DFT-r2SCAN predicts that SiO2 in R-3 has a formation energy of -3.0 eV per atom. Experimentally, SiO2 (α quartz, P3121) has a formation enthalpy of -910 kJ/mol (298 K).

DFT-r2SCAN gives IrCaBa3O6 in R-3c a formation energy of -2.5 eV per atom.

r²SCAN+rVV10 predicts that InSb3S6 in P21/m has a formation energy of -0.3 eV per atom.

DFT-r2SCAN gives EuCu2Sb2 in P4/nmm a formation energy of -0.5 eV per atom.

r²SCAN+U predicts that SmCrO4 in I4122 has a formation energy of -2.8 eV per atom.

DFT-r2SCAN gives HoSr2SbO6 in P21/c a formation energy of -3.0 eV per atom.

r²SCAN+U gives NiBaTeO6 in P312 a formation energy of -1.6 eV per atom.

DFT-r2SCAN gives Cd2OS in Cm a formation energy of -1.0 eV per atom.

DFT-r2SCAN predicts that Zn4Ag8La in I4/mmm has a formation energy of -0.2 eV per atom.

r²SCAN+rVV10 gives TiTl2TeO6 in R3 a formation energy of -1.8 eV per atom.

DFT-r2SCAN predicts that YbCeS3 in Cmcm has a formation energy of -2.3 eV per atom.

DFT-r2SCAN predicts that rock-salt CdS has a formation energy of -0.7 eV per atom. Measurements on CdS (hexagonal, P63mc) find a formation enthalpy of -161.9 kJ/mol.